Calculated properties

The reaction MoCl5 → MoCl4* + Cl* at a full inhibitor layer of hexanethiol (bound by HexSH → C6H13* + S* + ½ H2; 2.6 per nm²) on clean Mo(110) (1.54 nm² cell, gas at 10 Pa) was studied in transition-state theory on optB88-vdW//r²SCAN+rVV10 (remark: not checked against measurements; an upper limit; the inhibitors move aside, over an unknown barrier; with estimated vibrations), where its log10 of the reaction probability per collision (400 °C) equals 0.0.
The reaction [C4H9O3P]H* + Hf(NMe2)4 → [C4H9O3P]Hf(NMe2)3* + HNMe2 (Hf(NMe2)4 = tetrakis(dimethylamido)hafnium) at a full inhibitor layer of butylphosphonic acid (bound by BuPO3H2 + OH* → PC4H10O3* + H2O; 3.4 per nm²), less one molecule per cell, on amorphous SiO2 with 4.1 OH per nm² (1.45 nm² cell, gas at 10 Pa) was studied in transition-state theory on HSE06-D3(BJ)//r²SCAN+rVV10 (remark: not checked against measurements; an upper limit; one patch of a glass that a learned potential made; the slab has a lower form; with estimated vibrations), where its log10 of the reaction probability per collision (250 °C) equals 0.0.
Within transition-state theory on optB88-vdW//r²SCAN+rVV10, the reaction Ru(EtCp)2 → C14H17Ru* + H* (by C-H scission, on the surface's metal atoms; Ru(EtCp)2 = bis(ethylcyclopentadienyl)ruthenium) at a full inhibitor layer of hexanethiol (bound by HexSH → C6H13S* + ½ H2; 5.6 per nm²) on clean (100) surface of TiN (1.78 nm² cell, gas at 10 Pa) (remark: not checked against measurements; from a constrained structure, not a true saddle; with estimated vibrations) is found to have a log10 of the reaction probability per collision (250 °C) of -66.2.
Within transition-state theory on rev-vdW-DF2//r²SCAN+rVV10, the reaction Mo(PhEt)2 → C16H19Mo* + H* (by C-H scission; Mo(PhEt)2 = bis(ethylbenzene)molybdenum) at a full inhibitor layer of 3-hexyne (bound by hexyne → C6H9* + ½ H2; 3.4 per nm²) on clean W(110) (1.48 nm² cell, gas at 10 Pa) (remark: not checked against measurements; a structure isn't fully relaxed; with estimated vibrations) is found to have a log10 of the reaction probability per collision (250 °C) of -17.0.
Within transition-state theory on HSE06-D3(BJ)//r²SCAN+rVV10, the reaction [C5H7O2]* + Ru(cymene)(chd) → [C5H7O2]Ru(cymene)* + chd (Ru(cymene)(chd) = (1,3-cyclohexadiene)(p-cymene)ruthenium) at a full inhibitor layer of acetylacetone (enol) (bound by Hacac + NH2* → C5H7O2* + NH3; 3.4 per nm²) on NH2/NH-terminated amorphous Si3N4 (4.3 NH2/nm², 4.3 NH/nm²) (1.16 nm² cell, gas at 10 Pa) (remark: not checked against measurements; its edge-sharing tetrahedra may be unusually reactive; no saddle was found; one patch of a glass that a learned potential made; the products lie above the transition state; the slab has a lower form; with estimated vibrations) is found to have a log10 of the reaction probability per collision (250 °C) of -26.6.
The reaction RuO4 → RuO3* + O* at a full inhibitor layer of aniline (bound by aniline → C6H6N* + ½ H2; 1.9 per nm²) on bare Ru(0001) (1.57 nm² cell, gas at 10 Pa) was studied in transition-state theory on rev-vdW-DF2//r²SCAN+rVV10 (remark: not checked against measurements; an upper limit; with estimated vibrations), where its log10 of the reaction probability per collision (250 °C) equals 0.0.